Simulation summary

Q: What does RPBE on r²SCAN geometries give for a gold atom occupying a nitrogen lattice site in tetragonal TiTaN₂ (space group I4₁/amd) (an ordered alloy) (remark: not checked against measurements)?
A: The dissolution energy of Au with bulk Au and N2 as reference states is 6.66 eV.

Task: estimate the HSE06 result for a hafnium-for-silicon substitution adjacent to a copper interstitial defect (Hf_{Si}–Cu_{i}) in quartz (SiO2) (space group P3221) (defect charge 0, electron spin 1/2, point symmetry ~C1) (remark: this charge is never the stable one).
Answer: net unpaired spin on all copper atoms combined 0.44 electrons, net unpaired spin on all hafnium atoms combined 0.19 electrons, net unpaired spin on all oxygen atoms combined 0.35 electrons and net unpaired spin on all silicon atoms combined 0.01 electrons

Task: estimate the rev-vdW-DF2 result for (η⁵-C5H5)Co(CO)2 on bare Cu(100) (associative (non-dissociative) adsorption at 0.99 nm⁻²) (remark: partly dissociated, with a bond stretched by over 18%).
Answer: minimum Co-Cu distance between adsorbate Co and surface Cu 2.39 Å

Task: estimate the r²SCAN on HSE06 geometries result for a tellurium-for-oxygen substitution (Te_{O}) in monoclinic ZrO2 (space group P21/c) (charge -1, spin 1/2, on the O site with 3 Zr at a mean 2.09 Å, about C1 symmetry, nucleus: Zr with 7 O at 2.06 to 2.26 Å, 3.22 Å from the atom with the most spin) (remark: hardly checked against measurements for such a metal; the orbital term is left out, and may be large; the isotropic part lacks core polarization; in a test radical the isotropic part was over 25% off the all-electron value).
Answer: anisotropic component (A∥ − A_iso)/2 of the ⁹¹Zr hyperfine tensor -1.05 MHz

Q: What does a collision-limit estimate on ωB97M-V//PBE0-D3(BJ) give for the gas-phase reaction Mg(hmds)2 → Mg(hmds) + hmds (hmds: bis(trimethylsilyl)amido) (remark: not checked against measurements)?
A: The log10 of the upper limit to the high-pressure-limit rate constant (s⁻¹) at 200 °C is -26.4, the log10 of the upper limit to the high-pressure-limit rate constant (s⁻¹) at 300 °C is -18.2 and the log10 of the upper limit to the high-pressure-limit rate constant (s⁻¹) at 400 °C is -12.4.

Task: estimate the r²SCAN on r²SCAN+rVV10 geometries result for 2H-MoS2 (P63/mmc) with Re on 4.17% of the Mo sites (7.7×10²⁰ cm⁻³) (bulk layered crystal, periodic array of neutral dopants, at the undoped r2SCAN+rVV10 lattice, no spin-orbit coupling) (remark: the same calculation in HSE06 missed its lab check).
Answer: optical mass m_opt of the unperturbed host bands filled to the same electron concentration 0.710 m0 and ħω_p (unscreened, undoped host in the RBA, equal electron density) 1.22 eV

Task: estimate the harmonic transition-state theory on optB88-vdW//rev-vdW-DF2 result for HCHO(ads) → HCO(ads) + H(ads) on Ir(111) with 1.9 nm⁻² of preadsorbed hexafluoroacetylacetonate (1.61 nm² cell, hfac: hexafluoroacetylacetonate) (remark: the same calculation in rev-vdW-DF2 missed its lab check on clean surfaces' barriers; any barrier to entering the layer is left out; the saddle is mainly another motion than the bond's breaking).
Answer: log10(reaction probability per collision from the gas) at 300 °C, site blocking by the layer ignored 0.0

Task: estimate the transition-state theory on r²SCAN+rVV10 result for the reaction Ge-Ge + HF → Ge-F + H-Ge of one molecule with one Ge-Ge bond in GeSe (amorphous) (one typical site, d(Ge–Ge) = 2.55 Å, attacked Ge bound to 2 Se + 2 Ge, leaving Ge to 3 Se + 1 Ge, ∠(attacked–leaving–neighbor) = 105°, 115°, 132°) (remark: not checked against measurements; a learned potential made the glass; no tunnelling or back reaction).
Answer: log10 of the pre-exponential factor in s⁻¹ at 900 °C, including the zero-point contribution 13.4